First-principles data

rocksalt MgO with 2 Mg replaced by Cd in a supercell of 16 formula units, one quasi-random cell, stress-free, space group Fmmm, pseudocubic axes a ≤ b ≤ c, single domain at 0 K and fixed strain; DFT-PBEsol (remark: the same calculation in r2SCAN+rVV10 missed its lab check; r2SCAN+rVV10 misses the rise in permittivity seen in real (Be,Mg)O films); mean static permittivity 12.4; static permittivity along a 12.4; static permittivity along b 12.4; static permittivity along c 12.5
perovskite CaTiO3 with 2 In substituting for Ti and 1 O vacancy per 8 formula units, lowest-energy config. found, stress = 0, SG P1, pseudocubic a ≤ b ≤ c, single domain, 0 K, const. strain; DFT (LDA) (remark: the same calculation in r2SCAN+rVV10 missed its lab check; the cell is polar, so this may be a frozen ferroelectric's response; r2SCAN+rVV10 overestimates undoped CaTiO3's permittivity); mean static permittivity 66.3; static permittivity along a 66.1; static permittivity along b 67.5; static permittivity along c 65.3
perovskite-type SrHfO3 in which zinc replaces 1 of the strontium atoms in 8 formula units, zero-stress equilibrium, Pm structure, pseudocubic a ≤ b ≤ c, single domain, 0 K, fixed strain; DFT (LDA) (remark: the same calculation in r2SCAN+rVV10 missed its lab check); mean static permittivity 25.1; static permittivity along a 25.1; static permittivity along b 25.3; static permittivity along c 24.9
Ruddlesden-Popper Sr5Ti4O13 with 1 Ti replaced by Zr per 2 formula units, stress-free, space group C2, the ideal Ruddlesden-Popper cell's axes a ≤ b, single domain at 0 K and fixed strain; DFT (LDA) (remark: the same calculation in r2SCAN+rVV10 missed its lab check; a very soft mode makes the permittivity uncertain along one axis; functionals disagree on whether it's polar); mean static permittivity 178; static permittivity along a 241; static permittivity along b 246; static permittivity along c 48.6
Hf0.5Zr0.5O2 (polar orthorhombic, No. 29) doped with Sr and Ta on 3.12% and 6.25% of the cation sites respectively, σ = 0, single SQS configuration, Zr15Hf14Ta2SrO64; DFT-r2SCAN; mean static permittivity (at fixed strain) 24.6; static permittivity along the long axis a (at fixed strain) 21.4; static permittivity along b (at fixed strain) 27.1; static permittivity along the polar axis c (at fixed strain) 25.4
coherent, periodic (110) multilayer of perovskite-phase BaTiO3 and BaZrO3, 1 and 1 cation planes in alternation, σ = 0 cell, space group P4mm, pc a ≤ b, monodomain, clamped, 0 K; DFT (LDA) (remark: the same calculation in r2SCAN+rVV10 missed its lab check; the cell is polar, so this may be a frozen ferroelectric's response); mean static permittivity 50.4; static permittivity normal to the layers 61.3; static permittivity along a 61.3; static permittivity along b 61.3; static permittivity along c 28.6
tetragonal (P42/nmc) phase of Hf0.75Zr0.25O2 doped with Gd on 6.25% of cation sites, with 1.56% of the O sites vacant for charge compensation, σ = 0, single SQS configuration, Hf23Zr7Gd2O63; DFT-HSE06 (remark: the same calculation in r2SCAN+rVV10 missed its lab check); mean static permittivity (at fixed strain) 62.1; lowest principal static permittivity (at fixed strain) 20.9; middle principal static permittivity (at fixed strain) 60.6; highest principal static permittivity (at fixed strain) 104.7
P21/c Hf0.5Zr0.5O2 with 3.12% of the cations replaced by Y and 3.12% by P, σ = 0, single SQS configuration, Hf15Zr15YPO64; DFT-r2SCAN; mean static permittivity (at fixed strain) 19.1; lowest principal static permittivity (at fixed strain) 16.2; middle principal static permittivity (at fixed strain) 19.9; highest principal static permittivity (at fixed strain) 21.2
rutile TiO2 with 1 Ti replaced by Pb and 2 O by F in a supercell of 16 formula units, lowest-energy configuration found, relaxed to zero stress, space group C2, ideal rutile axes with a ≤ b, single domain at 0 K and constant strain; DFT (LDA) (remark: the same calculation in r2SCAN+rVV10 missed its lab check; the rutile cell can't hold a distortion that may lower it; the gap is narrow, which makes responses unsure; undoped rutile TiO2 comes out much too soft); mean static permittivity 151; static permittivity along a 120; static permittivity along b 120; static permittivity along c 212
tetragonal P42/nmc ZrO2 in which N replaces 1.56% and H replaces 1.56% of the anions, no external stress, supercell composition Zr32O62NH; DFT-PBEsol (remark: the same calculation in r2SCAN+rVV10 missed its lab check); mean static permittivity (at fixed strain) 49.9; lowest principal static permittivity (at fixed strain) 20.3; middle principal static permittivity (at fixed strain) 62.7; highest principal static permittivity (at fixed strain) 66.7
Mg/Nb-substituted BaZrO3 in the perovskite structure (1 Zr-site Mg and 2 Zr-site Nb per 8 f.u.), minimum-energy arrangement found, unstressed, SG P4/m, axes of the pseudocubic cell labeled a ≤ b ≤ c, single domain, T = 0 K, fixed strain; DFT-PBEsol (remark: the same calculation in r2SCAN+rVV10 missed its lab check); mean static permittivity 70.5; static permittivity along a 70.1; static permittivity along b 70.1; static permittivity along c 71.4
perovskite GdScO3, (110) film at 0% biaxial strain, space group P-1, pseudocubic axes a ≤ b, single domain at 0 K and fixed strain; DFT (LDA) (remark: not checked against measurements); mean static permittivity 24.5; static permittivity normal to the film 25.9; static permittivity along a 27.4; static permittivity along b 23.2; static permittivity along c 23.0
rutile TiO2 with 1 Gd for Ti and 1 Ta for Ti in 16 formula units, lowest arrangement found, stress-free, space group Cm, the ideal rutile cell's axes a ≤ b, single domain at 0 K and fixed strain; DFT (LDA) (remark: the same calculation in r2SCAN+rVV10 missed its lab check; the rutile cell can't hold a distortion that may lower it; a very soft mode makes the permittivity uncertain along one axis; functionals disagree on how polar it is; the cell is polar, so this may be a frozen ferroelectric's response; undoped rutile TiO2 comes out much too soft); mean static permittivity 560; static permittivity along a 294; static permittivity along b 294; static permittivity along c 1100
tetragonal (P42/nmc) ZrO2 with Sc on 3.12% of the cation sites and H on 1.56% of the anion sites, stress-free, one quasi-random Zr31ScO63H cell; DFT (LDA) (remark: the same calculation in r2SCAN+rVV10 missed its lab check); mean static permittivity (at fixed strain) 39.3; lowest principal static permittivity (at fixed strain) 20.5; middle principal static permittivity (at fixed strain) 47.6; highest principal static permittivity (at fixed strain) 49.8
Al-doped monoclinic Hf0.25Zr0.75O2 (P21/c) with Al on 12.5% of cation sites and charge-compensating vacancies on 3.12% of O sites, σ = 0, single SQS configuration, Zr21Hf7Al4O62; DFT (LDA); mean static permittivity (at fixed strain) 18.6; lowest principal static permittivity (at fixed strain) 15.5; middle principal static permittivity (at fixed strain) 19.7; highest principal static permittivity (at fixed strain) 20.6
Ta,N-codoped monoclinic Hf0.5Zr0.5O2 (P21/c) with Ta on 12.5% of cation sites and N on 6.25% of anion sites, σ = 0, single SQS configuration, Hf14Zr14Ta4O60N4; DFT-HSE06; mean static permittivity (at fixed strain) 19.4; lowest principal static permittivity (at fixed strain) 16.3; middle principal static permittivity (at fixed strain) 20.6; highest principal static permittivity (at fixed strain) 21.2